At the r²SCAN level, Li on the Ga site next to interstitial F (Li(Ga)–Fᵢ) in GaN (charge -1) shows a Bader charge of N (one atom 2.0 Å from the defect's centre) of -1.61 e, a Bader charge of N (mean over 2 atoms 2.2 Å from the defect's centre) of -1.65 e, a Bader charge of N (one atom 2.3 Å from the defect's centre) of -0.83 e, a Bader charge of Ga (mean over 2 atoms 3.0 Å from the defect's centre) of 1.62 e, a Bader charge of Ga (one atom 3.1 Å from the defect's centre) of 1.64 e and a Bader charge of Ga (one atom 3.2 Å from the defect's centre) of 1.62 e.